Within r2SCAN+rVV10, titanium-doped tetragonal-phase HfO2 (P42/nmc), doping level 6.25% of cation sites (epitaxial constraint: polar phase (111), biaxial strain +3%, orientation of lowest energy for this phase, 1 SQS, Hf30Ti2O64) (remark: the tetragonal cell is distorted, and is tetragonal only on average) is found to have a mean BEC of Ti of 5.16 e, a mean BEC of Hf of 5.22 e and a mean BEC of O of -2.61 e. Within r2SCAN+rVV10, monoclinic ZrO2 (P21/c) alloyed with Ti at 6.25% of the metal sites (epitaxial constraint: polar phase (001), biaxial strain +2%, orientation of lowest energy for this phase, 1 SQS, Zr30Ti2O64) is found to have a mean BEC of Ti of 5.19 e, a mean BEC of Zr of 5.32 e and a mean BEC of O of -2.66 e.